crystal	symmetry	case	functional	remark	highest Γ-point phonon frequency [cm-1]
Cd3F2Br4	I4/mmm	under biaxial strain of +0.8% in the (001) plane	DFT-PBEsol	without LO-TO splitting	479